| crystal | case | functional | remark | standard potential E° vs. SHE [V] |
|---|---|---|---|---|
| aqueous half-reaction [Cu(NO3)(H2O)5]⁺ + e⁻ ⇌ [Cu(NO3)(H2O)3] + 2 H2O | ligand, in any protonation state: nitrate | PBE0-D3(BJ)/SMD//B3LYP-D4 with no outer waters and a literature proton hydration energy | the same calculation in ωB97M-V/SMD missed its lab check; the method's mean absolute error on like measurements is 0.38 V | 0.48 |
| aqueous half-reaction [Fe(C2H7NO)(H2O)5]³⁺ + e⁻ ⇌ [Fe(C2H7NO)(H2O)4]²⁺ + H2O | ligand, in any protonation state: ethanolamine | PBE0-D3(BJ)/SMD//B3LYP-D4 with 12 explicit outer waters | the method's mean absolute error on like measurements is 0.19 V | 0.94 |
| aqueous half-reaction [MoOF3(H2O)2] + H⁺ + e⁻ ⇌ [MoF3(OH)(H2O)2] | - | r2SCAN-D4/SMD//B3LYP-D4 with no outer waters | the same calculation in ωB97M-V/SMD missed its lab check; the method's mean absolute error on like measurements is 0.26 V | -0.51 |
| aqueous half-reaction [Mo(OH)4(H2O)2] + H⁺ + e⁻ ⇌ [Mo(OH)3(H2O)3] | - | PBE0-D3(BJ)/SMD//B3LYP-D4 with 12 explicit outer waters | the method's mean absolute error on like measurements is 0.19 V | -0.11 |
| aqueous half-reaction [Au(OH)2(H2O)2]⁺ + 2 H⁺ + 2 e⁻ ⇌ [Au(H2O)2]⁺ + 2 H2O | - | r2SCAN-D4/SMD//B3LYP-D4 with 12 explicit outer waters | the method's mean absolute error on like measurements is 0.30 V | 1.01 |
| aqueous half-reaction [AsO3(OH)]²⁻ + 2 H⁺ + 2 e⁻ ⇌ [AsO2(OH)]²⁻ + H2O | - | r2SCAN-D4/SMD//B3LYP-D4 with 12 explicit outer waters | the method's mean absolute error on like measurements is 0.30 V | 0.06 |
| the aqueous half-reaction [WO(OH)4(H2O)]⁻ + H⁺ + e⁻ ⇌ [W(OH)5(H2O)]⁻ | - | PBE0-D3(BJ)/SMD//B3LYP-D4 with no outer waters | the same calculation in ωB97M-V/SMD missed its lab check; the method's mean absolute error on like measurements is 0.38 V | -1.31 |
| aqueous half-reaction [Ti(OH)4(H2O)2] + e⁻ ⇌ [Ti(OH)4(H2O)]⁻ + H2O | - | ωB97M-V/SMD//B3LYP-D4 with no outer waters and a literature proton hydration energy | this method missed its lab check; the method's mean absolute error on like measurements is 0.49 V | -0.86 |
| aqueous half-reaction [MoO2F2(H2O)2] + H⁺ + e⁻ ⇌ [MoOF2(OH)(H2O)2] | - | ωB97M-V/SMD//B3LYP-D4 with 12 explicit outer waters | the method's mean absolute error on like measurements is 0.19 V | 0.45 |
| aqueous half-reaction [SnCl(OH)3(H2O)2] + 2 H⁺ + 2 e⁻ ⇌ [SnCl(OH)(H2O)2] + 2 H2O | - | LC-ωPBE-D3(BJ)/SMD//B3LYP-D4 with no outer waters | the same calculation in ωB97M-V/SMD missed its lab check; the method's mean absolute error on like measurements is 0.44 V | 0.23 |
| aqueous half-reaction [Fe(CN)6]³⁻ + e⁻ ⇌ [Fe(CN)6]⁴⁻ | ligand, in any protonation state: cyanide | r2SCAN-D4/SMD//B3LYP-D4 with 12 explicit outer waters | the method's mean absolute error on like measurements is 0.30 V | 0.62 |
| formation of [VCl2(OH)(H2O)3]⁺ by H⁺-coupled single-electron reduction of [VOCl2(H2O)3]⁺ in water | - | ωB97M-V/SMD//B3LYP-D4 with 12 explicit outer waters | the method's mean absolute error on like measurements is 0.19 V | 1.27 |
| aqueous half-reaction [Sn(C2O4)(OH)2(H2O)2] + 2 H⁺ + 2 e⁻ ⇌ [Sn(C2O4)(H2O)2] + 2 H2O | ligand, in any protonation state: oxalate | ωB97M-V/SMD//B3LYP-D4 with 12 explicit outer waters plus a DLPNO-CCSD(T) correction found without them | the method's mean absolute error on like measurements is 0.09 V | 0.10 |
| aqueous half-reaction [RuO3(OH)(H2O)] + e⁻ ⇌ [RuO3(OH)(H2O)]⁻ | - | PBE0-D3(BJ)/SMD//B3LYP-D4 with 12 explicit outer waters | the method's mean absolute error on like measurements is 0.19 V; spin-contaminated | 1.50 |
| formation of [WO(OH)2(H2O)3]⁺ by H⁺-coupled single-electron reduction of [WO2(OH)(H2O)3]⁺ in water | - | ωB97M-V/SMD//B3LYP-D4 with 12 explicit outer waters | the method's mean absolute error on like measurements is 0.19 V | -0.30 |
| aqueous half-reaction [Co(C2H3O2)(H2O)5]²⁺ + e⁻ ⇌ [Co(C2H3O2)(H2O)5]⁺ | ligand, in any protonation state: acetate | r2SCAN-D4/SMD//B3LYP-D4 with no outer waters and a literature proton hydration energy | the same calculation in ωB97M-V/SMD missed its lab check; the method's mean absolute error on like measurements is 0.26 V | 1.41 |
| aqueous half-reaction [Fe(NH2OH)(H2O)5]³⁺ + e⁻ ⇌ [Fe(NH2OH)(H2O)5]²⁺ | ligand, in any protonation state: hydroxylamine | r2SCAN-D4/SMD//B3LYP-D4 with no outer waters and a literature proton hydration energy | the same calculation in ωB97M-V/SMD missed its lab check; the method's mean absolute error on like measurements is 0.26 V | 0.75 |
| aqueous half-reaction [CrO3F2]²⁻ + H2O + 3 H⁺ + 3 e⁻ ⇌ [CrF2(OH)3(H2O)]²⁻ | - | r2SCAN-D4/SMD//B3LYP-D4 with no outer waters | the same calculation in ωB97M-V/SMD missed its lab check; the method's mean absolute error on like measurements is 0.26 V | 0.70 |
| aqueous half-reaction [SnF3(OH)3]²⁻ + 2 H⁺ + 2 e⁻ ⇌ [SnF3(OH)]²⁻ + 2 H2O | - | ωB97M-V/SMD//B3LYP-D4 with 12 explicit outer waters plus a DLPNO-CCSD(T) correction found without them | the method's mean absolute error on like measurements is 0.09 V | -0.07 |
| aqueous half-reaction [Sn(C6H4O2)(OH)2(H2O)2] + 2 H⁺ + 2 e⁻ ⇌ [Sn(C6H4O2)(H2O)2] + 2 H2O | ligand, in any protonation state: catecholate | PBE0-D3(BJ)/SMD//B3LYP-D4 with no outer waters | the same calculation in ωB97M-V/SMD missed its lab check; the method's mean absolute error on like measurements is 0.38 V | 0.39 |
| aqueous half-reaction [Sn(OH)3(H2O)3]⁺ + 2 H⁺ + 2 e⁻ ⇌ [Sn(OH)(H2O)3]⁺ + 2 H2O | - | DLPNO-CCSD(T)/CBS//B3LYP-D4 plus ωB97M-V/SMD solvation with no outer waters | the same calculation in ωB97M-V/SMD missed its lab check; the method's mean absolute error on like measurements is 0.29 V | 0.34 |
| aqueous half-reaction [CrO2F2] + 2 H2O + 3 H⁺ + 3 e⁻ ⇌ [CrF2(OH)(H2O)3] | - | ωB97M-V/SMD//B3LYP-D4 with no outer waters | this method missed its lab check; the method's mean absolute error on like measurements is 0.49 V | 1.72 |
| aqueous half-reaction [WO4]²⁻ + 2 H2O + H⁺ + e⁻ ⇌ [WO(OH)5]²⁻ | - | r2SCAN-D4/SMD//B3LYP-D4 with 12 explicit outer waters | the method's mean absolute error on like measurements is 0.30 V | -1.25 |
| formation of [Ce(OH)2(H2O)5]⁺ by H⁺-coupled single-electron reduction of [Ce(OH)3(H2O)4]⁺ in water | - | PBE0-D3(BJ)/SMD//B3LYP-D4 with 12 explicit outer waters | the method's mean absolute error on like measurements is 0.19 V | 1.49 |
| aqueous half-reaction [MoO3F(OH)]²⁻ + H2O + e⁻ ⇌ [MoO2F(OH)3]³⁻ | - | ωB97M-V/C-PCM//B3LYP-D4 with no outer waters and a literature proton hydration energy | the same calculation in ωB97M-V/SMD missed its lab check | -2.10 |
| 1e⁻ reduction of aqueous [CoF2(H2O)4]⁺ | - | ωB97M-V/SMD//B3LYP-D4 with no outer waters and a literature proton hydration energy | this method missed its lab check; the method's mean absolute error on like measurements is 0.49 V | 1.84 |
| aqueous half-reaction [MoO3(OH)]⁻ + H2O + H⁺ + e⁻ ⇌ [MoO(OH)4]⁻ | - | PBE0-D3(BJ)/SMD//B3LYP-D4 with 12 explicit outer waters | the method's mean absolute error on like measurements is 0.19 V | -0.20 |
| aqueous half-reaction [RuO2F(OH)(H2O)] + H2O + 2 e⁻ ⇌ [RuF(OH)5]²⁻ | - | r2SCAN-D4/SMD//B3LYP-D4 with 12 explicit outer waters | the method's mean absolute error on like measurements is 0.30 V; a species may have a lower form | 0.58 |
| aqueous half-reaction [Cu(C2H3N3)2(H2O)3]²⁺ + e⁻ ⇌ [Cu(C2H3N3)2]⁺ + 3 H2O | ligand, in any protonation state: 1,2,4-triazole | PBE0-D3(BJ)/SMD//B3LYP-D4 with no outer waters and a literature proton hydration energy | the same calculation in ωB97M-V/SMD missed its lab check; the method's mean absolute error on like measurements is 0.38 V | 0.80 |
| aqueous half-reaction [WO2(OH)(H2O)3]⁺ + e⁻ ⇌ [WO(OH)3(H2O)2] | - | ωB97M-V/SMD//B3LYP-D4 with 12 explicit outer waters | the method's mean absolute error on like measurements is 0.19 V | -0.44 |
| aqueous half-reaction [MoCl3(OH)(H2O)2] + H⁺ + e⁻ ⇌ [MoCl3(H2O)3] | - | LC-ωPBE-D3(BJ)/SMD//B3LYP-D4 with no outer waters | the same calculation in ωB97M-V/SMD missed its lab check; the method's mean absolute error on like measurements is 0.44 V | 0.63 |
| aqueous half-reaction [SnCl3(OH)3]²⁻ + 2 H⁺ + 2 e⁻ ⇌ [SnCl3(OH)]²⁻ + 2 H2O | - | r2SCAN-D4/SMD//B3LYP-D4 with no outer waters | the same calculation in ωB97M-V/SMD missed its lab check; the method's mean absolute error on like measurements is 0.26 V | 0.15 |